PET-OMat-S+D3(BJ) (machine-learned potential) predicts that Al3As2N in Cmc21 has a mean lattice thermal conductivity at 300 K of 31.74 W/(m K) and a mean lattice thermal conductivity at 300 K with a single isotope of each element of 31.74 W/(m K).
PET-OMat-S (machine-learned potential) predicts that gamma-GeSi2N4 has a mean lattice thermal conductivity at 300 K of 72.81 W/(m K) and a mean lattice thermal conductivity at 300 K with a single isotope of each element of 80.02 W/(m K).